First-principles data

reaction Pt(CH3)3(Cp)* → Pt(CH2)(CH3)2(Cp)* + H* on Si-terminated PtSi(011) (axes b < a < c) precovered with 3.8 N(CH3)2 per nm², 1.58 nm² cell / harmonic transition-state theory on RPBE//rev-vdW-DF2 (remark: may be too fast, as any rise to the separated fragments isn't counted; the reactant is unbound in this method, so this means little) / log10 of the forward rate constant in s⁻¹ (200 °C): -8.9 / log10 of the forward rate constant in s⁻¹ (300 °C): -5.2 / log10 of the forward rate constant in s⁻¹ (400 °C): -2.6
reaction Ni(EtCp)2* → Ni(cyclo[C(CHCH3)CHCHCHCH])(EtCp)* + H* on Al-terminated NiAl(100) / harmonic transition-state theory on r²SCAN+rVV10//rev-vdW-DF2 (remark: the same calculation in rev-vdW-DF2 missed its lab check on barriers) / log10 of the forward rate constant in s⁻¹ (200 °C): 5.3 / log10 of the forward rate constant in s⁻¹ (300 °C): 6.7 / log10 of the forward rate constant in s⁻¹ (400 °C): 7.8 / log10 of the reaction probability per collision from the gas (300 °C): 0.0
reaction Rh(Me-amd)(CO)2* → Rh(Me-amd)(CO)* + CO* on Rh(111) precovered with 10.2 O per nm², 1.57 nm² cell, Me-amd: N,N'-dimethylacetamidinate / harmonic transition-state theory on r²SCAN+rVV10//rev-vdW-DF2 (remark: the same calculation in rev-vdW-DF2 missed its lab check on clean surfaces' barriers; the slab's lower magnetic state isn't used; may be too fast, as any rise to the separated fragments isn't counted) / log10 of the forward rate constant in s⁻¹ (200 °C): 8.3 / log10 of the forward rate constant in s⁻¹ (300 °C): 9.3 / log10 of the forward rate constant in s⁻¹ (400 °C): 10.0 / log10 of the reaction probability per collision from the gas (300 °C, if the layer doesn't block it): 0.0
Al(C$_{2}$H$_{5}$)$_{3}$* → Al(C$_{2}$H$_{5}$)$_{2}$* + C$_{2}$H$_{5}$* on Al-terminated Al$_{3}$Ta(110) with 5.0 C$_{2}$H$_{5}$ nm⁻² preadsorbed, 1.4 nm² cell / harmonic transition-state theory on r²SCAN+rVV10//rev-vdW-DF2 (remark: the same calculation in rev-vdW-DF2 missed its lab check on clean surfaces' barriers; it may split as it lands; the layer rearranges into a higher form than its reference, and a lower one may exist; no saddle, and the path may rise further; may be too fast, as any rise to the separated fragments isn't counted) / log10 of the forward rate constant in s⁻¹ (200 °C): -8.8 / log10 of the forward rate constant in s⁻¹ (300 °C): -5.8 / log10 of the forward rate constant in s⁻¹ (400 °C): -3.7
CCCC(CF)O(ads) → CCCC(C)O(ads) + F(ads) on Al/Cu-terminated η2-CuAl(001) in the b < c < a axis setting / harmonic transition-state theory on RPBE//rev-vdW-DF2 (remark: the surface itself rearranges) / log10 of the forward rate constant in s⁻¹ (200 °C): 9.1 / log10 of the forward rate constant in s⁻¹ (300 °C): 9.9 / log10 of the forward rate constant in s⁻¹ (400 °C): 10.4 / log10 of the backward rate constant in s⁻¹ (300 °C, per site at unit coverages): -8.7
dissociation step Zn(C5H7O2)* → Zn* + C5H7O2* (C5H7O2 = acetylacetonate) on Pt(111), acac: acetylacetonate / harmonic transition-state theory on rev-vdW-DF2 (remark: this method missed its lab check on barriers) / log10 of the forward rate constant in s⁻¹ (200 °C): 2.3 / log10 of the forward rate constant in s⁻¹ (300 °C): 4.2 / log10 of the forward rate constant in s⁻¹ (400 °C): 5.5 / log10 of the backward rate constant in s⁻¹ (300 °C, per site at unit coverages): 11.6
reaction Ru(Me-amd)2(CO)2* → Ru(Me-amd)2(CO)* + CO* on Ru(0001) precovered with 1.9 Me-amd per nm², 1.59 nm² cell, Me-amd: N,N'-dimethylacetamidinate / harmonic transition-state theory on r²SCAN+rVV10//rev-vdW-DF2 (remark: the same calculation in rev-vdW-DF2 missed its lab check on clean surfaces' barriers; no saddle, as the path falls straight to the products; may be too fast, as any rise to the separated fragments isn't counted) / log10 of the forward rate constant in s⁻¹ (200 °C): 13.0 / log10 of the forward rate constant in s⁻¹ (300 °C): 13.0 / log10 of the forward rate constant in s⁻¹ (400 °C): 13.0 / log10 of the reaction probability per collision from the gas (300 °C, if the layer doesn't block it): 0.0
the reaction HfF4* + H* → HfF3* + HF* on Hf/N-terminated HfN(100) / harmonic transition-state theory on optB88-vdW//rev-vdW-DF2 (remark: the same calculation in rev-vdW-DF2 missed its lab check on barriers; a lower path, on which other bonds change too, may exist; freeing the products takes more than this barrier; a lower minimum lies just before the saddle; only an estimate, as no saddle converged; a reactant or product has no intact minimum) / log10 of the forward rate constant in s⁻¹ (200 °C, per site at unit coverages): -17.0 / log10 of the forward rate constant in s⁻¹ (300 °C, per site at unit coverages): -11.6 / log10 of the forward rate constant in s⁻¹ (400 °C, per site at unit coverages): -7.8
reaction Cu(P(CH3)3)(acac)* → Cu(acac)* + P(CH3)3* on Al/Cu-terminated θ-CuAl2(101), acac: acetylacetonate / harmonic transition-state theory on RPBE//rev-vdW-DF2 / log10 of the forward rate constant in s⁻¹ (200 °C): 9.2 / log10 of the forward rate constant in s⁻¹ (300 °C): 9.8 / log10 of the forward rate constant in s⁻¹ (400 °C): 10.3 / log10 of the backward rate constant in s⁻¹ (300 °C, per site at unit coverages): 3.9 / log10 of the reaction probability per collision from the gas (300 °C): -1.7
reaction Cu(cyclo[CCHCHCHCH])(P(CH3)3)* → Cu(P(CH3)3)* + cyclo[CCHCHCHCH]* on Cu(111) / harmonic transition-state theory on rev-vdW-DF2 (remark: this method missed its lab check on barriers; an adsorbate's ring lies on the surface, and has nearly left its metal) / log10 of the forward rate constant in s⁻¹ (200 °C): 4.5 / log10 of the forward rate constant in s⁻¹ (300 °C): 6.1 / log10 of the forward rate constant in s⁻¹ (400 °C): 7.3
SiFN(CH$_{3}$)$_{2}$(ads) → SiN(CH$_{3}$)$_{2}$(ads) + F(ads) on Ti$_{5}$Si$_{3}$(0001) with mixed Si/Ti termination / harmonic transition-state theory on r²SCAN+rVV10//rev-vdW-DF2 (remark: the same calculation in rev-vdW-DF2 missed its lab check on barriers; run without spin, with rev-vdW-DF2's change with spin added; the program warned about an electronic state; the barrier may be too low, as DFT didn't follow the whole path) / log10 of the forward rate constant in s⁻¹ (200 °C): 8.9 / log10 of the forward rate constant in s⁻¹ (300 °C): 9.6 / log10 of the forward rate constant in s⁻¹ (400 °C): 10.1 / log10 of the backward rate constant in s⁻¹ (300 °C, per site at unit coverages): 2.9
AlClF$_{2}$(ads) → AlF$_{2}$(ads) + Cl(ads) on RuAl(110) with mixed Al/Ru termination / harmonic transition-state theory on optB88-vdW//rev-vdW-DF2 (remark: the same calculation in rev-vdW-DF2 missed its lab check on barriers) / log10 of the forward rate constant in s⁻¹ (200 °C): 11.3 / log10 of the forward rate constant in s⁻¹ (300 °C): 11.5 / log10 of the forward rate constant in s⁻¹ (400 °C): 11.7 / log10 of the backward rate constant in s⁻¹ (300 °C, per site at unit coverages): 11.8 / log10 of the reaction probability per collision from the gas (300 °C): 0.0
the reaction SiH2I2* → SiH2I* + I* on Si-terminated IrSi(011) (axes b < a < c) precovered with 19.1 Ir per nm², 1.57 nm² cell / harmonic transition-state theory on RPBE//rev-vdW-DF2 (remark: it may split as it lands; the surface itself rearranges; the saddle is mainly another motion than the bond's breaking) / log10 of the forward rate constant in s⁻¹ (200 °C): 9.1 / log10 of the forward rate constant in s⁻¹ (300 °C): 9.7 / log10 of the forward rate constant in s⁻¹ (400 °C): 10.1
reaction Ir(C2H4)2(Cp)* + H* → Ir(C2H4)2* + CpH* on Ir(211) / harmonic transition-state theory on r²SCAN+rVV10//rev-vdW-DF2 (remark: the same calculation in rev-vdW-DF2 missed its lab check on barriers; an adsorbate's ring lies on the surface, and has nearly left its metal; a lower path, on which other bonds change too, may exist; the path's real top is probably higher; only an estimate, as no saddle converged) / log10 of the forward rate constant in s⁻¹ (200 °C, per site at unit coverages): -9.6 / log10 of the forward rate constant in s⁻¹ (300 °C, per site at unit coverages): -5.6 / log10 of the forward rate constant in s⁻¹ (400 °C, per site at unit coverages): -2.8
Si$_{3}$H$_{8}$_ad → SiH$_{3}$SiH$_{2}$_ad + SiH$_{3}$_ad on F-precovered Mo$_{3}$Si(110) (Si-term., 14.8 F_ad/nm²), 1.35 nm² cell / harmonic transition-state theory on RPBE//rev-vdW-DF2 (remark: the surface itself rearranges; the layer rearranges into a lower form than its reference; it may split as it lands; the layer has a lower arrangement that the search missed; counts from the reactant's rearranged layer; the top may be too high, as its layer is in a higher form than the reactant's; may include a further rebuilding of the surface; the barrier may be too low, as DFT didn't follow the whole path; an earlier saddle may be higher; the reactant is unbound in this method, so this means little) / log10 of the forward rate constant in s⁻¹ (200 °C): -36.6 / log10 of the forward rate constant in s⁻¹ (300 °C): -28.4 / log10 of the forward rate constant in s⁻¹ (400 °C): -22.6
the reaction cyclo[CH(SiCl3)CHCHCHCH]* → cyclo[CH(SiCl2)CHCHCHCH]* + Cl* on Si/Ti-terminated C54-TiSi2(131) (axes a < b < c) / harmonic transition-state theory on r²SCAN+rVV10//rev-vdW-DF2 (remark: the same calculation in rev-vdW-DF2 missed its lab check on barriers) / log10 of the forward rate constant in s⁻¹ (200 °C): 6.9 / log10 of the forward rate constant in s⁻¹ (300 °C): 7.9 / log10 of the forward rate constant in s⁻¹ (400 °C): 8.5 / log10 of the backward rate constant in s⁻¹ (300 °C, per site at unit coverages): -11.0 / log10 of the reaction probability per collision from the gas (300 °C): 0.0
reaction Ni(Me-amd)2* → Ni(CH3NC(CH3)NCH2)(Me-amd)* + H* on Ni/Si-terminated NiSi(111) precovered with 2.6 N(CH3)2 per nm², 1.54 nm² cell, Me-amd: N,N'-dimethylacetamidinate / harmonic transition-state theory on optB88-vdW//rev-vdW-DF2 (remark: the same calculation in rev-vdW-DF2 missed its lab check on clean surfaces' barriers; the surface itself rearranges; a bond is so stretched that an adsorbate may be little more than its pieces; the layer rearranges into a higher form than its reference, and a lower one may exist; only an estimate, as no saddle converged; may be too fast, as any rise to the separated fragments isn't counted) / log10 of the forward rate constant in s⁻¹ (200 °C): 0.4 / log10 of the forward rate constant in s⁻¹ (300 °C): 2.6 / log10 of the forward rate constant in s⁻¹ (400 °C): 4.2
AlI$_{3}$(ads) → AlI$_{2}$(ads) + I(ads) on RhAl(110) with mixed Al/Rh termination / harmonic transition-state theory on rev-vdW-DF2 (remark: this method missed its lab check on barriers; it probably has a faster way to split; no saddle, as the path falls straight to the products) / log10 of the forward rate constant in s⁻¹ (200 °C): 12.3 / log10 of the forward rate constant in s⁻¹ (300 °C): 12.2 / log10 of the forward rate constant in s⁻¹ (400 °C): 12.2
the reaction Al(N(CH3)2)2(Cp)* → Al(N(CH3)2)2* + (Cp)* on Al-terminated Ni2Al3(10-11) / harmonic transition-state theory on rev-vdW-DF2 (remark: this method missed its lab check on barriers; an adsorbate's ring lies on the surface, and has nearly left its metal) / log10 of the forward rate constant in s⁻¹ (200 °C): 7.4 / log10 of the forward rate constant in s⁻¹ (300 °C): 8.4 / log10 of the forward rate constant in s⁻¹ (400 °C): 9.1
Al(CH$_{3}$)$_{2}$BrCl(ads) → Al(CH$_{3}$)BrCl(ads) + CH$_{3}$(ads) on Al-terminated ZrAl3-type ZrAl$_{3}$(110) / harmonic transition-state theory on r²SCAN+rVV10//rev-vdW-DF2 (remark: the same calculation in rev-vdW-DF2 missed its lab check on barriers) / log10 of the forward rate constant in s⁻¹ (200 °C): -0.3 / log10 of the forward rate constant in s⁻¹ (300 °C): 1.8 / log10 of the forward rate constant in s⁻¹ (400 °C): 3.3 / log10 of the backward rate constant in s⁻¹ (300 °C, per site at unit coverages): -2.8
Mo(N(CH$_{3}$)$_{2}$)4* → Mo(CH$_{3}$NCH$_{2}$)(N(CH$_{3}$)$_{2}$)3* + H* on Al-precovered Mo(110) (14.3 Al/nm²), 1.75 nm² cell / harmonic transition-state theory on optB88-vdW//rev-vdW-DF2 (remark: the same calculation in rev-vdW-DF2 missed its lab check on clean surfaces' barriers; the barrier may be too high, as the path starts above the reactants' lowest state; may be too fast, as any rise to the separated fragments isn't counted) / log10 of the forward rate constant in s⁻¹ (200 °C): 4.6 / log10 of the forward rate constant in s⁻¹ (300 °C): 6.0 / log10 of the forward rate constant in s⁻¹ (400 °C): 7.0 / log10 of the reaction probability per collision from the gas (300 °C): -2.2
the reaction WCl5* + AlH3Cl* → WHCl5* + AlH2Cl* on W(110) / harmonic transition-state theory on RPBE//rev-vdW-DF2 (remark: the path's real top is probably higher; only an estimate, as no saddle converged) / log10 of the forward rate constant in s⁻¹ (200 °C, per site at unit coverages): 1.3 / log10 of the forward rate constant in s⁻¹ (300 °C, per site at unit coverages): 3.4 / log10 of the forward rate constant in s⁻¹ (400 °C, per site at unit coverages): 4.7
the reaction AlH(CH3)2* → Al(CH3)2* + H* on Al/Ir-terminated IrAl(110) precovered with 7.8 CH3 per nm², 1.02 nm² cell / harmonic transition-state theory on RPBE//rev-vdW-DF2 (remark: an adsorbed state may be short-lived; the surface itself rearranges; the layer rearranges into a higher form than its reference, and a lower one may exist; the reactant is unbound in this method, so this means little) / log10 of the forward rate constant in s⁻¹ (200 °C): -8.4 / log10 of the forward rate constant in s⁻¹ (300 °C): -5.1 / log10 of the forward rate constant in s⁻¹ (400 °C): -2.7
MoI$_{4}$* → MoI$_{3}$* + I* on Mo-precovered, Si-terminated tetragonal MoSi$_{2}$(112) (19.4 Mo/nm²), 1.24 nm² cell / harmonic transition-state theory on rev-vdW-DF2 (remark: this method missed its lab check on clean surfaces' barriers; the surface itself rearranges; the layer rearranges into a lower form than its reference; an adsorbed state may be short-lived; it may split as it lands; the barrier may be too high, as the path starts above the reactants' lowest state; only an estimate, as no saddle converged; may be too fast, as any rise to the separated fragments isn't counted; further bonds break past the saddle) / log10 of the forward rate constant in s⁻¹ (200 °C): 7.7 / log10 of the forward rate constant in s⁻¹ (300 °C): 8.6 / log10 of the forward rate constant in s⁻¹ (400 °C): 9.2